Q: What does MGGAC give for a (110) slab of Au1 Cu1 In1 Y1 (≈10-Å-thick layer)?
A: The work function is 3.9 eV.

Task: estimate the N12 result for a tetragonal Ga1 In5 Mg4(101) slab (space group P4/mmm) (12.8 Å slab) (remark: doubtful: the cells may differ in a second way, such as a distortion that only some of them made, so their differences needn't come from the stated change).
Answer: density of states within about 0.2 eV of the Fermi level 0.473 states/eV per atom

Q: What does GGA-PBEsol give for a trigonal Bi4 Pt3 Te2(10-10) slab (space group P31m) (18.3 Å slab)?
A: The density of states within about 0.2 eV of the Fermi level is 0.462 states/eV per atom.

Q: What does TPSS give for monoclinic Ge4 Se5 Sn4 Te3 (space group Pm) (remark: doubtful: it includes the strain energy of another functional's geometry)?
A: The formation energy is -0.3 eV/atom.

Q: What does MACE-MPA-0 (machine-learned potential) give for a monoclinic La2 O6 Sn1 Sr1(001) slab (space group P2_1/c) (9.0 Å slab)?
A: The surface energy is 0.8 J/m2.

Q: What does TM give for the (001) surface of SrY2F8 (space group C2) (10.3 Å film)?
A: The ionization potential is 8.2 eV.

Task: estimate the PET-OMat-S (machine-learned potential) result for orthorhombic C1 Co4 N1 (space group Fdd2).
Answer: volume 9 Å³/atom

Task: estimate the SevenNet-l3i5 (machine-learned potential) result for tetragonal Ir1 Mg1 Pt1 Ti1 (space group I-4m2) (remark: without LO-TO splitting).
Answer: highest zone-center phonon 297 cm-1